Computed values

Compound, Space group, System, Functional, Remark, Substitution energy [eV]
Zr4NbNi5Sn5, R3m, "Ge substituting for Sn (site 5 of 5), 1 in 15", r²SCAN+SOC, doubtful: it includes the strain energy of another functional's geometry, -0.15
AgAlTe2, I-42d, "Cd substituting for Al, 1 in 8", HSE, -, 1.28
MgHgZn2Te4, I-4, "Li substituting for Zn (site 1 of 2), 1 in 8", HSE, doubtful, 0.45
TlSe-type STl, -, "substitutional zinc on the thallium site (4-fold site), 1 in 16", r²SCAN, -, -0.46
AlGaIn4Sb6, C2, "substitutional silicon on the indium site (site 2 of 4), 1 in 12", DFT-LDA, doubtful: it includes the strain energy of another functional's geometry, 0.88
magnetite (Fe3O4), Fd-3m, "Zr substituting for Fe (4-fold site), 1 in 12", GGA-PBEsol, -, -2.49
rhombohedral BaBiO3, -, "substitutional yttrium on the bismuth site (site 1 of 2), 1 in 6", r²SCAN, -, -6.84
hexagonal delafossite CuO2Sc, -, "substitutional yttrium on the scandium site, 1 in 8", r²SCAN+SOC, doubtful: it includes the strain energy of another functional's geometry, 0.36
NbWS2Se2, P3m1, "I substituting for Se (site 3 of 4), 1 in 16", SevenNet-0 (machine-learned potential), doubtful: it includes the strain energy of another functional's geometry, 0.44
Al2Au5, P-1, "substitutional zinc on the aluminum site, 1 in 8", GGA-PBEsol, -, 0.54
AuCuZr, P-6m2, "substitutional zinc on the copper site, 1 in 12", PET-OMat-S (machine-learned potential), -, -0.30
Cs2LiNaTe2, P-4m2, "substitutional iodine on the tellurium site, 1 in 8", LAK, doubtful: it includes the strain energy of another functional's geometry, 0.94
Ba2LiO6Pt, Fm-3m, "substitutional cobalt on the platinum site, 1 in 4", GGA-PBEsol, doubtful, -0.02
AlAsIn3P3, R3m, "substitutional germanium on the arsenic site (next to 4 In), 1 in 6", HSE, doubtful: it includes the strain energy of another functional's geometry, 1.63
Sc5SnBi4, I4/m, "Ag substituting for Bi, 1 in 12", r²SCAN, -, 1.89
As2GaIn2Sb, Pmm2, "substitutional silicon on the gallium site (next to 4 As), 1 in 4", DFT-LDA, doubtful, 1.08
β-CuSe, -, "substitutional phosphorus on the selenium site (4-fold site), 1 in 18", MS-PBEl, doubtful: it includes the strain energy of another functional's geometry, 0.54
Al5Cr2Hf, C2/m, "substitutional yttrium on the hafnium site, 1 in 4", MACE-MPA-0 (machine-learned potential), -, 0.25
CdPb5Se3Te3, Pmm2, "substitutional antimony on the lead site (site 3 of 5), 1 in 10", GGA-PBEsol, -, 0.92
Au7Ge2K4, R-3m, "substitutional silicon on the germanium site, 1 in 4", r²SCAN, -, -0.19
Cu4InMg, F-43m, "substitutional zinc on the indium site, 1 in 4", SG4, -, 0.45
Hf4N5, I4/m, "substitutional boron on the nitrogen site (4-fold site), 1 in 20", HSE, -, 4.19
Mo3S2Se6Ti, Cm, "substitutional arsenic on the sulfur site (next to 3 Mo), 1 in 4", rVV10, -, 1.84
Ga2RhRu, P4/mmm, "substitutional gold on the rhodium site, 1 in 8", r²SCAN, -, 1.31